formula; space group; case; method; remark; result
an extra Rh atom in amorphous Ga2O3; -; Fermi level at mid-gap; DD-PBE0 on r2SCAN geometries; "not checked against measurements; a learned potential made the glass"; charge state with the lowest formation energy 2 e
amorphous GeS2; -; one HCl molecule, at one cell's bottleneck, centred 2.34 Å from the nearest atom of the undisturbed glass, closest contact H to S 2.69 Å, at the transition state; r2SCAN+rVV10; "a learned potential made the glass; for the intact gas, which may also react with the glass; the top is approximate, as no saddle converged"; "harmonic wavenumber ν̃ of the highest-frequency guest mode in a rigid glass matrix 2870 1/cm; 2nd highest harmonic vibrational wavenumber of the guest in the rigid glass 280 1/cm; 3rd highest harmonic frequency from the guest-only partial Hessian 220 1/cm; 4th highest harmonic vibrational wavenumber of the guest in the rigid glass 140 1/cm; 5th highest harmonic vibrational wavenumber of the guest in the rigid glass 120 1/cm"
first intermediate in the aqueous cleavage of the Si-N bond of SiCl(OH)2-NHSiH3 (a cluster model of nitride with leftover Cl) by H2PO4⁻; -; "3 further explicit waters, etchant at 1 mol/L, associative path; at this point: adduct"; ωB97M-V/SMD//B3LYP-D4; -; "bond order (Wiberg) of the Si–N linkage to the departing fragment 0.78; charge of the central Si in Knizia's intrinsic atomic orbital scheme 1.75 e; IAO atomic charge on the departing N atom -1.19 e"
W2N; I41/amd; free-standing 0.78 nm diameter [110] nanowire, 24 atoms per repeat, as W16N8, 300 K, current along the wire, by projection on atomic spheres; DFT-r2SCAN; "partly reconstructed from the ideal cut; magnetic here, unlike the bulk, perhaps spuriously; functionals differ widely on its moments; its moments gain little, and may vanish with more k-points"; ballistic conductance projected onto the under-coordinated atoms, normalised to the total 55.0 %